First-principles data

[LAK on r2SCAN geometries] amorphous mixed oxide of indium, gallium and zinc in the atomic proportions 2:3:1, O atom (bonded to 1 In, 1 Ga and 2 Zn; 2.53 Å from the defect) at interstitial H (charge -1; as H on metal; nearest metals In at 1.8 Å, Zn at 1.9 Å, Ga at 2.3 Å, In at 2.6 Å and In at 3.5 Å) (remark: such values missed their lab check; a learned potential made the glass; usually not the lowest form at this charge; includes a lasting rearrangement of the glass): C_Q(¹⁷O) = -2.78 MHz
[HSE06 on r2SCAN geometries] amorphous mixed oxide of indium, gallium and zinc in the atomic proportions 1:4:1, O atom (neighbours Ga at 1.80 Å (which has 4 O), Ga at 1.81 Å (4 O), Ga at 2.00 Å (4 O); 2.34 Å from the defect) at interstitial H (charge -1; as H on metal; nearest metals Ga at 1.6 Å, Zn at 1.8 Å, Ga at 2.8 Å, Ga at 2.9 Å and Ga at 3.0 Å) (remark: such values missed their lab check; a learned potential made the glass; usually not the lowest form at this charge): C_Q(¹⁷O) = 5.98 MHz, electric field gradient asymmetry parameter = 0.68
[HSE06 on r2SCAN geometries] amorphous Ga-Zn-O with Ga:Zn = 5:1, O atom (bonded to 2 Ga and 1 Zn at 1.83 to 1.91 Å) (the lower in coupling of 2 such), pristine structure from quench run 6 (remark: such values missed their lab check; a learned potential made the glass): C_Q(¹⁷O) = 5.08 MHz
[LAK on r2SCAN geometries] amorphous In-Zn-O with In:Zn = 1:2, O atom (bonded to 2 In and 2 Zn; 3.13 Å from the defect) at an O vacancy holding one H (charge +1; as H on metal; the missing O was bonded to 4 Zn; nearest metals Zn at 1.9 Å, Zn at 1.9 Å, Zn at 2.4 Å, Zn at 3.1 Å and Zn at 3.2 Å) (remark: such values missed their lab check; a learned potential made the glass): C_Q(¹⁷O) = -3.02 MHz